{"compound": "MnPdSb", "space_group": "F-43m", "system": "on the lattice of NiMnSb", "method": "GGA-PBE", "density of states within about 0.2 eV of the Fermi level [states/eV per atom]": 0.195, "mean Fermi velocity [10⁵ m/s]": 10.07, "spin polarisation near the Fermi level [%]": 97.94, "largest spin moment on one atom [μB]": 3.904, "experiment": "unstrained MnPdSb (half-Heusler, F-43m): ordered moment 3.95 μB (for Mn, spin moment only, XMCD sum rules)"}
{"compound": "Ge2SbGaTe5", "space_group": "P3m1", "system": "-0.5% biaxial strain in the (0001) plane", "method": "DFT-LDA", "density of states within about 0.2 eV of the Fermi level [states/eV per atom]": 0.284}
{"compound": "GaB3N2Sb2", "space_group": "Pmm2", "method": "r²SCAN", "density of states within about 0.2 eV of the Fermi level [states/eV per atom]": 0.094}
{"compound": "Ni", "method": "AM05", "density of states within about 0.2 eV of the Fermi level [states/eV per atom]": 1.664, "mean Fermi velocity [10⁵ m/s]": 2.862, "spin polarisation near the Fermi level [%]": -80.14, "shear modulus (Hill average) [GPa]": 109.3, "Young's modulus (Hill average) [GPa]": 282.5, "elastic constant C11 [GPa]": 315.2, "experiment": "shear modulus 80 GPa, Young's modulus 207 GPa (fcc, average), C11 250.8 GPa (fcc, single crystal, 300 K, adiabatic)"}
{"compound": "Ta3NbSi4", "space_group": "Pmmm", "system": "at 10 GPa", "method": "GGA-PBE", "density of states within about 0.2 eV of the Fermi level [states/eV per atom]": 0.397}
{"compound": "A15 RhNb3", "system": "+3% uniaxial strain along [110]", "method": "PW91", "density of states within about 0.2 eV of the Fermi level [states/eV per atom]": 0.806}
{"compound": "InNiZr2Li", "space_group": "Cmmm", "method": "GGA-PBE", "density of states within about 0.2 eV of the Fermi level [states/eV per atom]": 0.854, "shear modulus (Hill average) [GPa]": 37.21, "Young's modulus (Hill average) [GPa]": 96.02, "Poisson's ratio (Hill average)": 0.290, "longitudinal speed of sound in a polycrystal [km/s]": 4.401, "transverse speed of sound in a polycrystal [km/s]": 2.393}
{"compound": "cubic LaTiO3", "space_group": "Pm-3m", "system": "at 3 GPa", "method": "GGA-PBEsol", "density of states within about 0.2 eV of the Fermi level [states/eV per atom]": 0.381}